According to LDA, the (001) face of tellurium (Te) (Pm-3m) (9.7 Å slab) (remark: doubtful) has a DOS within ~0.2 eV of E_F of 0.720 states/eV per atom.
At the HISS level, neutral V_Te (next to 1 Mn and 2 Ti) in a sheet of Ti2MnTe6 (titanium manganese telluride) (supercell size: 27 atoms) shows a total magnetic moment per cell of 12.51 Bohr magnetons and a largest on-site spin moment of 4.078 Bohr magnetons.
According to HSE06, the (110) face of SrPS4 (P-1) (10.8 Å slab) has a ⟨d_NN⟩ of 2.194 Å, a geometric slab thickness excluding atomic radii of 8.820 Å and a smallest interatomic separation of 2.000 Å.
According to r2SCAN, the Mn-Fe-Ni compound MnFe2Ni (R-3m) (remark: doubtful) has a formation energy from the elements of 0.1 eV atom⁻¹.